First-principles data

| compound | symmetry | case | method | remark | total spin moment per cell [Bohr magnetons] | maximum local spin moment [Bohr magnetons] |
|---|---|---|---|---|---|---|
| platinum sulfide PtS | P4₂/m | Cr_Pt (site 3 of 3), 1 out of 16 | r²SCAN | - | 4 | 3.475 |
| Ca4Al6O13 | I-43m | Fe substituting for Al, 1 in 12 | r2SCAN+rVV10 | - | 5 | 3.862 |
| ordered Na₀.₈Li₀.₂I | Immm | V_I⁰ (site 3 of 3), supercell of 50 atoms | optPBE-vdW | - | 1.001 | 0.011 |
| barium vanadium oxide Ba₅V₅O₁₄ | P3̄m1 | Ca_Ba (9-fold site), 1 out of 5 | HSE06 | doubtful | 5 | 2.298 |